Computed values

| formula | symmetry | system | functional | remark | result |
|---|---|---|---|---|---|
| two-atom system of uncharged Se and Rh in free space | - | lowest state found, head-on (180° c.m. scattering), c.m. energies | scalar-relativistic CCSD(T) | not checked against measurements | classical turning point at 1000 eV 0.636 Å; classical turning point at 3000 eV 0.459 Å |
| a-InGaZnO (In:Ga:Zn = 4:2:3) | - | O atom (bonded to 1 In, 1 Ga and 1 Zn; 3.32 Å from the defect) at an O vacancy (charge 0; the missing O was bonded to 3 In and 1 Zn; nearest metals In at 1.9 Å, In at 2.2 Å, Zn at 2.3 Å, In at 2.3 Å and Zn at 3.2 Å) | r2SCAN meta-GGA | such values missed their lab check; a learned potential made the glass; it may ionize in a larger cell | ¹⁷O quadrupolar coupling constant C_Q 3.68 MHz; asymmetry parameter of the nuclear quadrupole interaction 0.13 |
| reaction CCCC* → CCC* + C* on PtSi(011) | - | - | non-spin-polarized r²SCAN+rVV10//rev-vdW-DF2 in VASP | the same calculation in rev-vdW-DF2 missed its lab check; these minima needn't be the lowest | E$_a$,fwd (from the adjacent pre-TS minimum) 3.145 eV; reverse reaction barrier, E$_b$,rev, from the minimum reached by downhill relaxation from the TS to the product side 0.682 eV |
| HfZrO$_4$ | Pc, #7 | germanium dopant on a hafnium site (Ge$_{Hf}$), polar orthorhombic phase, Hf and Zr in alternate (001) planes, charge -1, spin 1/2, about C1 symmetry, nucleus: O with 1 Ge at 1.86 Å, 1 Hf at 2.14 Å and 1 Zr at 2.20 Å, 1.86 Å from the atom with the most spin | r²SCAN on HSE06 geometries | this charge is never the stable one; in a test radical the isotropic part was over 25% off the all-electron value | isotropic hyperfine parameter a for ¹⁷O -73.4 MHz; ¹⁷O dipolar hyperfine coupling T (A∥ = a$_{iso}$ + 2T) -16.8 MHz |
| the reaction Al(N(CH3)2)Br2* → Al(N(CH3)2)Br* + Br* on Al/Sc-terminated Al3Sc(111) | - | - | rev-vdW-DF2 | this method missed its lab check | E$_{TS}$ − E$_{IS}$, with the adsorbed reactant as initial state 0.06 eV; transition-state energy relative to the gas-phase reactant -2.02 eV |
| bare CoSi2(111), ending in a Si-Co-Si trilayer | - | reaction BuSH → SBu* + H* (by S-H scission; BuSH = butanethiol), 1.10 nm² cell | r²SCAN+rVV10 | this method missed its lab check on barriers | barrier height measured from the adsorbed state 0.44 eV; saddle-point energy relative to the isolated reactants -0.86 eV |
| amorphous indium-gallium oxide (1:2 In:Ga) | - | O atom (neighbours Ga at 1.83 Å (which has 4 O), Ga at 1.98 Å (4 O), In at 2.08 Å (6 O); 3.77 Å from the defect) at interstitial H (charge -1; as H on metal; nearest metals Ga at 1.8 Å, In at 1.9 Å, In at 2.7 Å, Ga at 2.9 Å and Ga at 3.4 Å) | r²SCAN ΔSCF | not checked against measurements; a learned potential made the glass; usually not the lowest form at this charge; without the cell's charged background, about 0.2 eV higher per unit of positive charge | O 1s chemical shift in binding energy, referenced to the average of all O sites in the defect-free film -0.28 eV |
| gaseous WOS2⁻ | - | doublet, anion of: oxodisulfidotungsten | ωB97X-D3(BJ) | - | W–O separation 1.721 Å; center-to-ligand W-S separation 2.179 Å; O-W-S bond angle 118 °; S–W–S interatomic angle 123 ° |
| tetragonal (P42/nmc) phase of ZrO$_2$ with cation-site Nb on 12.5% of cation sites and anion-site N on 6.25% of anion sites | - | fully relaxed Zr$_{28}$Nb$_4$O$_{60}$N$_4$ supercell, one special quasi-random structure | DFT-LDA | not checked against measurements | average ion-clamped dielectric constant ε$_∞$ 6.01 |
| Ni solute at the Σ5(210)[001] STGB in fcc Cu | - | A = 0.86 nm² per solute | r2SCAN meta-GGA | not checked against measurements | free surface segregation energy E$_{seg}$ (bulk Cu substitutional reference, most stable site on either fracture surface, exothermic negative) 0.01 eV |
| rutile-structured TiO$_2$ with Ti-site Ge substitution (1 in 8 f.u.) | - | single-domain Cm film, coherent (110) epitaxy on MoO$_2$, ideal rutile axes chosen so that a ≤ b, fixed-strain response at 0 K | DFT-LDA | the same calculation in r2SCAN+rVV10 missed its lab check; for one orientation of the dopants; the cell is polar, so this may be a frozen ferroelectric's response; undoped rutile TiO2 comes out much too soft | average total (electronic + ionic) dielectric constant 56.4; out-of-plane static dielectric constant 54.7; static relative permittivity along the a axis 46.7; zero-frequency dielectric constant for E ∥ b 46.7; static permittivity parallel to the c axis 75.8 |
| an isolated pair of neutral Ca and Mo atoms | - | lowest electronic state found, spin-unrestricted | scalar-relativistic PBE0 | unlike r2SCAN's | net number of unpaired spins at a separation of 1.3 Å 2; net number of unpaired spins at a separation of 1.4 Å 2; net number of unpaired spins at a separation of 1.5 Å 2; net number of unpaired spins at a separation of 1.6 Å 2; net number of unpaired spins at a separation of 1.8 Å 2 |